Within HSE06, Ga2Se5 (Pnn2) is found to have a computed minimum direct energy gap of 2.00 eV, a calculated density of 4.74 g/cc and an energy relative to competing phases of 21 meV/atom. InGaSe2 (P-6m2) was studied in HSE06+D3, where its computed minimum direct energy gap equals 1.30 eV, its calculated density equals 5.51 g/cc and its energy relative to competing phases equals 24 meV/atom.